Formula & Space group & System & Functional & Result \\
\hline
Fe5Ni & Cmmm & - & PBE & density of states within about 0.2 eV of the Fermi level 0.940 states/eV per atom; spin polarisation near the Fermi level -42.67 %; largest spin moment on one atom 2.707 μB \\
ordered BaSi₁.₅Ge₀.₅ & #44 & -1.5% uniaxial strain along [010] & optB88-vdW & density of states within about 0.2 eV of the Fermi level 0.324 states/eV per atom; energy relative to the unstrained cell 1.031 meV/atom; uniaxial stress, positive in tension -0.825 GPa \\
Ge1 In2 Mg1 O6 & #123 & - & revPBE & density of states within about 0.2 eV of the Fermi level 0.249 states/eV per atom \\
Ag1 Hf2 & #139 & - & optB86b-vdW & density of states within about 0.2 eV of the Fermi level 0.421 states/eV per atom; mean Fermi velocity 4.629 10⁵ m/s \\